formula & symmetry & case & theory & remark & result \\
\hline
monoclinic HfO2 & P21/c & N on O's site next to interstitial Cu, charge +2, on the O site with 3 Hf at 2.04 to 2.14 Å & r2SCAN & such values missed their lab check, which had only other elements; the frozen core may make Hf's shifts 10 to 20% too large & initial-state Hf 4f BE shift vs. pristine bulk (one atom, 2.2 Å from defect center) 0.23 eV; initial-state Hf 4f BE shift vs. pristine bulk (one atom, 2.4 Å from defect center) 0.42 eV; initial-state Hf 4f BE shift vs. pristine bulk (one atom, 2.6 Å from defect center) 0.23 eV; initial-state Hf 4f BE shift vs. pristine bulk (one atom, 3.2 Å from defect center) 0.53 eV; initial-state Hf 4f BE shift vs. pristine bulk (one atom, 3.7 Å from defect center) 0.64 eV; initial-state Hf 4f BE shift vs. pristine bulk (one atom, 4.2 Å from defect center) 0.54 eV \\
interstitial H in the SiO$_{2}$/Si(001) interface region & - & 2.7 Å into amorphous SiO$_{2}$ from interface 1, bonded to 1 O at charge +1 and to 1 Si at charge -1, E$_{F}$ at the Si VBM, H$_{2}$ molecule reference & HSE06 & one site in one model; not checked against measurements & E$_{form}$(q = 0) 2.47 eV; E$_{form}$(q = -1) 3.00 eV \\
amorphous In-Ga-Zn-O (In:Ga:Zn = 3:1:1) & - & Ga atom (bonded to 4 O; 3.69 Å from the defect) at an O vacancy (charge 0; the missing O was bonded to 3 In; nearest metals In at 1.7 Å, In at 1.9 Å, In at 2.0 Å, In at 3.6 Å and Zn at 3.7 Å) & r2SCAN & such values missed their lab check; a learned potential made the glass; the sign means little, as η is near 1 & ⁷¹Ga quadrupole coupling C_Q (eQV_zz/h) 22.8 MHz; asymmetry parameter η of the electric field gradient tensor 0.94 \\
reaction Ni(CH3N(CH3)CH2C(CH3)O)* → Ni* + CH3N(CH3)CH2C(CH3)O* on Ni/Si-terminated NiSi(010) (axes b < a < c) & - & - & optB88-vdW//rev-vdW-DF2 & the same calculation in rev-vdW-DF2 missed its lab check; the barrier may be too low, as DFT didn't follow the whole path & activation barrier relative to the adsorbed reactant 0.62 eV \\
(101) surface of α-cristobalite SiO$_{2}$ with 4.9 Q³ silanols/nm² & - & band of the O-H stretch of weakly hydrogen-bonded OH bonded to Si (the lower in wavenumber of 2 such; 2 modes per cell) at the reacting site before the step O-H* + SiMe2(NMe2)2 → O-SiMe2(NMe2)* + HNMe2, A$_{cell}$ = 1.6 nm² & r2SCAN+rVV10 & - & average bond length for the stretching mode 0.968 angstrom; longitudinal Cartesian force constant between the bonded atoms 47.1 eV/Å²; hydrogen-bonded H···O separation 2.30 angstrom \\
hydroxylated α-Al$_{2}$O$_{3}$(0001) surface with 15.3 bridging OH groups per nm² & - & band of the O-H stretch of weakly hydrogen-bonded OH bonded to two Al (one mode per cell) at the reacting site after the step O-H* + Hf(MeCp)2Me(OMe) → O-Hf(MeCp)2(OMe)* + CH4, A$_{cell}$ = 1.4 nm² & rev-vdW-DF2 & the product may have lower forms & average bond length for the stretching mode 0.972 angstrom \\
clean (111) surface of aluminum & - & C atom (in CH3; bonded to 3 H, and to Al of the surface) of the adsorbed product of the step Pt(MeCp)Me3 → Pt(MeCp)Me2* + Me*, at a coverage of 0.91/nm² & r2SCAN on r2SCAN+rVV10 geometries & the product may have lower forms & Bader effective charge of carbon in the ground state -0.70 e; net Bader charge of the core-ionized carbon atom, core-hole charge included -1.34 e; adsorbate's uptake of Bader electrons in response to core ionisation (overstates the charge transfer) 0.44 \\
amorphous In-Ga-Zn-O (In:Ga:Zn = 3:1:2) & - & O atom (bonded to 2 In and 1 Ga; 2.60 Å from the defect) at an O vacancy with one H 3.3 Å away (charge -1; as H on metal; the missing O was bonded to 3 In and 1 Zn; the metals nearest to the vacant site are In at 1.7 Å, In at 2.1 Å, In at 2.5 Å, In at 2.7 Å and Zn at 3.7 Å) & HSE06 on r2SCAN geometries & such values missed their lab check; a learned potential made the glass; it may ionize in a larger cell; metals trap two of the electrons, and in HSE06 such forms are almost never as stable as charge +1 & ¹⁷O C_Q 5.29 MHz \\
Co (cobalt) & P6$_{3}$/mmc & ledge along [0001] on the (10$\bar{1}$0)-oriented surface, vicinal surface: (6$\bar{1}$$\bar{5}$0), unreconstructed, step height: one layer, terrace width: 13.5 Å, terrace termination: short d$_{12}$, edge termination: lowest PBEsol energy, min. CN: 7 (Co) & PBEsol & such dipoles came out smaller than the few measured ones & electric dipole moment of one repeat length of step (positive for work function change ΔΦ < 0) 0.190 D \\
aqueous conversion of [La(SO4)(OH)(H2O)6] (distorted dodecahedral, singlet, ligand bound by 1 sulfuryl O) to [La(SO4)(OH)(H2O)4] (octahedral, singlet, ligand bound by 1 sulfuryl O) & - & balanced by liquid water; ligand, in any protonation state: sulfate & PBE0-D3(BJ)/SMD//B3LYP-D4 with no outer waters & not checked against measurements & ΔG°(25 °C) -5.1 kJ/mol \\
gaseous Ru(CO)(CNMe) & - & name: carbonyl(methyl isocyanide)ruthenium & G0W0@ωB97X-D3(BJ)//ωB97X-D3(BJ) & not checked against measurements; a ground state's spin is unsure & binding energy of occupied level 13, counted from the highest, with levels of like energy grouped 24.1 eV; binding energy of occupied level 14, counted from the highest, with levels of like energy grouped 29.0 eV; binding energy of occupied level 15, counted from the highest, with levels of like energy grouped 33.0 eV \\
heavily doped InGaZnO$_{4}$ (R3m) in which 1.4×10²¹ phosphorus atoms per cm³ replace 11.1% of the gallium atoms & - & ordered uncharged dopants of point symmetry m, crystal with separate gallium and zinc layers, r2SCAN-optimized lattice of the undoped material, spin-orbit effects ignored & HSE06 on r2SCAN geometries & this method missed its lab check; another form is close in energy, and other methods may prefer it & E$_{F}$ − E$_{V}$ 4.674 eV; absorption-edge blueshift 1.685 eV; electron optical mass 0.605 m₀; ω$_{p}$ (unscreened) 2.49 eV \\
N2H4 adsorbed on fluorinated bixbyite In2O3(111), with 3.4 bridging F per nm² & - & coverage 0.56 per nm², intact & r2SCAN+rVV10 & - & shortest N-In bond length between adsorbate and surface 2.41 angstrom; smallest H-acceptor separation among adsorbate-donated N-H···F hydrogen bonds 1.83 angstrom; maximum change in N–N bond length upon adsorption 0.017 angstrom; largest Δd(N-H) on adsorption 0.015 angstrom \\
(111) face of bare silver & - & ordered monolayer of the phosphonic acid C12H24F3O3P (R-PO(OH)2 → RPO3H* + ½ H2, R = 12,12,12-trifluorododecyl) & BEEF-vdW on rev-vdW-DF2 geometries & this kind of calculation missed its lab check & most stable coverage by energy per molecule (among 3.47, 3.97 and 4.63) 3.47 molecules/nm² \\
perovskite BaTiO$_{3}$ with 2 K for Ba and 2 Nb for Ti per 8 formula units & - & single SQS, zero stress, space group Cm, pseudocubic a ≤ b ≤ c & PBEsol on r2SCAN+rVV10 geometries & not checked against measurements & average a-axis dynamical effective charge of oxygen -3.10 e; average O Born charge Z* parallel to b -3.10 e; mean O Born charge Z* parallel to the c axis -2.87 e \\
O-site N with added H close to the a-Al$_{2}$O$_{3}$/a-InGaZnO$_{4}$ interface & - & 6.5 Å from interface 1 on the amorphous InGaZnO$_{4}$ side & TASK & one site in one model; the passivant doesn't stay bonded at the defect; includes a wider rearrangement of the stack; the same calculation in HSE06 missed its lab check & (+3/0) charge transition level above the VBM of amorphous InGaZnO$_{4}$ 1.12 eV \\
reaction Ru(Me-amd)2(CO)2* → Ru(Me-amd)2(CO)* + CO* on Ru(10-15) precovered with 5.9 NH per nm² & - & 1.69 nm² cell, Me-amd: N,N'-dimethylacetamidinate & harmonic transition-state theory on rev-vdW-DF2 & this method missed its lab check on clean surfaces' barriers; the layer rearranges into a higher form than its reference, and a lower one may exist; the search may have missed a lower arrangement of the layer; any barrier to entering the layer is left out; may be too fast, as any rise to the separated fragments isn't counted & log10 of the unblocked reaction probability per gas-surface encounter at 300 °C (no blocking by the layer) 0.0 \\
CCCC(CF)O on the Al/Cu-terminated η2-CuAl(001) surface, with a the longest and b the shortest cell axis & - & - & RPBE//rev-vdW-DF2 & the same calculation in rev-vdW-DF2 missed its lab check; the surface itself rearranges & E$_{form}$ using CH$_{4}$, H$_{2}$O, HF and H$_{2}$ gases as references 10.87 eV \\
Cr(001)/P4mm-PbTiO$_{3}$(001)/Cr(001) junction in short circuit & - & 16 cation planes thick, ending in TiO2 below and PbO above, bcc Cr strained to fit the film, abrupt single-domain model, polarized away from the top interface & r2SCAN+rVV10 & not checked against measurements; carriers spilled into the film in r2SCAN+rVV10, so barriers and fields reflect a pinned band edge, not the interface & zero-field out-of-plane polarisation of the structure at the centre of the film 89.3 μC/cm² \\
H/Si(100)-(2×1) with one H at each end of every dimer & - & reaction Si-H* + SiH2(NMe2)2 → Si-SiH2(NMe2)* + HNMe2 (ligand exchange on a hydrogen-ended surface), lateral cell size 1.18 nm² & r2SCAN+rVV10 & not checked against measurements; a higher saddle may lie on the way; includes a rearrangement after desorption & largest energy rise from any state to any later state along the reaction coordinate, including product desorption 1.01 eV \\
the reaction Si2H6* → SiH3SiH2* + H* on Ir(111) precovered with 2.5 Me-amd per nm² & - & 1.61 nm² cell, Me-amd: N,N'-dimethylacetamidinate & rev-vdW-DF2 & the saddle is mainly another motion than the bond's breaking; further bonds break past the saddle & length of the breaking Si-H bond in the transition state 1.55 angstrom; absolute value of the transition-state imaginary frequency, frozen slab 53 cm-1; net Bader charge of the adsorbate at the transition state -0.01 e; zero-point energy correction to the forward activation energy -0.03 eV \\
gaseous Cu(hfac)2 & - & name: bis(hexafluoroacetylacetonato)copper & G0W0@ωB97X-D3(BJ)//ωB97X-D3(BJ) & not checked against measurements & binding energy of occupied level 7, counted from the highest, with levels of like energy grouped 12.3 eV; binding energy of occupied level 8, counted from the highest, with levels of like energy grouped 12.6 eV; binding energy of occupied level 9, counted from the highest, with levels of like energy grouped 12.6 eV; binding energy of occupied level 10, counted from the highest, with levels of like energy grouped 12.9 eV; binding energy of occupied level 11, counted from the highest, with levels of like energy grouped 13.2 eV; binding energy of occupied level 12, counted from the highest, with levels of like energy grouped 13.5 eV \\
MgO (magnesium oxide) & - & pair made of Ga replacing Mg and an O vacancy, charge 0, spin 1/2, about C4v symmetry, nucleus: Mg with 5 O at 2.06 to 2.11 Å, 4.03 Å from the atom with the most spin & PBEsol on HSE06 geometries & - & ²⁵Mg nuclear quadrupole coupling constant 0.57 MHz; Voronoi spin population of the atom 0.163 electrons \\
CHOH(ads) → COH(ads) + H(ads) on Al/Cu-terminated θ-CuAl$_{2}$(101) & - & - & optB88-vdW//rev-vdW-DF2 & not checked against measurements & surface reaction energy ΔE, each adsorbate in its own cell 0.44 eV \\
the aqueous cleavage of the Ge-Si bond of Ge(SiH3)(OH)2-SiH3 (a cluster model of SiGe) by water & - & 4 further explicit waters, in pure water, associative path & PBE0-D3(BJ)/SMD//B3LYP-D4 & this method missed its lab check; ωB97M-V's barriers for Ge and SiGe are far above those from measured etch rates & Gibbs free energy of activation ΔG‡ at 25 °C for the greatest climb from the reactants or any previously reached minimum 144.8 kJ/mol; common logarithm of the transition-state theory (TST) rate per bond per second in pure water at 25 °C -12.6 \\
SiC (silicon carbide) & P6$_{3}$mc & Sn_Si at the Si core of the basal-plane 90° Shockley partial dislocation, 4H polytype, Burgers vector 1/3⟨1-100⟩, line along ⟨11-20⟩, glide plane (0001), core structure: glide set, with the single-period reconstruction, one defect per 12.3 Å of line & r2SCAN & - & shortest interatomic distance to Sn at the core in charge state 0 2.11 angstrom; Löwdin Q(Sn), core site, charge state 0 1.09 e; lowest-energy site to core center distance (q = 0) 2.4 angstrom; excess Voronoi volume of its most stable site in the clean dislocation core, for charge state 0 6.2 % \\
CF$_{2}$/AlN(10$\bar{1}$0) with Al–F capping on every top Al and N–H capping on every top N & - & associative (non-dissociative) adsorption at 1.08 nm⁻² & HSE06-D3//r2SCAN+rVV10 & not checked against measurements; at best metastable, as a reacted form is lower in r2SCAN+rVV10 & adsorption energy E$_{ads}$ (negative = exothermic) -0.38 eV \\
amorphous Y2O3 & - & reaction Y-O + NH3 → Y-NH2 + H-O of one molecule with one Y-O bond, at one 2.12 Å bond picked for a low transition state, with the attacked Y bonded to 5 O, and the leaving O to 4 Y at angles of 96°, 98° and 160° to the bond & r2SCAN+rVV10 & a learned potential made the glass; other bonds change too & ZPE correction to the energy of the unreacted molecule next to the bond (relative to the free gas and bare glass) 0.10 eV \\
indium gallium oxide (amorphous, 2 In per 1 Ga) & - & O atom (bonded to 3 In at 2.09 to 2.16 Å), defect-free, melt-quenched sample 3 & r2SCAN with semicore states & such values missed their lab check; a learned potential made the glass & ¹⁷O C_Q 4.65 MHz \\
theta-TaN & P-6m2 & Pd migration by the vacancy mechanism, path: the lowest for long-range travel within one plane, on Ta's site, paired with a vacancy of Ta & PBEsol & a rival form or path lies close; not checked against measurements & migration energy E$_{m}$ at ΔV/V$_{0}$ = -1.5% (hydrostatic) 2.883 eV; migration energy E$_{m}$ at ΔV/V$_{0}$ = +1.5% (hydrostatic) 2.682 eV; E$_{m}$ at -2% biaxial (001) in-plane strain 3.053 eV; E$_{m}$ at +2% biaxial (001) in-plane strain 2.438 eV; E$_{m}$ under [100] uniaxial stress at -1% strain (most favourable orientation) 2.751 eV; E$_{m}$ under [100] uniaxial stress at +1% strain (most favourable orientation) 2.695 eV \\
indium gallium oxide (amorphous, 1 In per 2 Ga) & - & O atom (bonded to 1 In and 3 Ga; to 1 In and 2 Ga without the defect; 2.74 Å from the defect) at an O vacancy (charge +2; the missing O was bonded to 3 Ga; nearest metals Ga at 1.9 Å, Ga at 2.2 Å, Ga at 2.6 Å, In at 2.8 Å and Ga at 3.1 Å) & r2SCAN & such values missed their lab check; a learned potential made the glass; includes a lasting rearrangement of the glass & ¹⁷O C_Q 3.23 MHz; asymmetry parameter η of the electric field gradient tensor 0.36 \\
bare Cu(111) & - & surface Cu atom (bonded to 9 Cu, and to La of the adsorbate; level with the adsorbate-free surface's top heavy atom) beside intact adsorbed LaCp3, coverage 1.14 per nm² & RPBE ΔSCF on r2SCAN+rVV10 geometries & its lab check passed, but had no case like this; at best metastable, as a reacted form is lower & Cu 2p3/2 core-level binding energy relative to E$_{F}$ (calibrated against one experimental peak) 932.72 eV; Cu 2p3/2 core-level shift with respect to the substrate line -0.09 eV \\